Calculated properties

According to DFT (LDA), Ge1 Sb1 Sc1 Te4 in No. 119 has a volume of 29 Å³ per atom. At the MACE-MPA-0 (machine-learned potential) level, Lu1 Ni2 Si2 in No. 139 shows a volume of 15 Å³ per atom. According to rev-vdW-DF2, Al7 As4 Sb3 in No. 160 (biaxial ε_∥ = -4.5%, (0001) plane) has a volume of 25 Å³ per atom. According to DFT-PBEsol, C1 Si3 Sn4 in No. 156 has a volume of 24 Å³ per atom.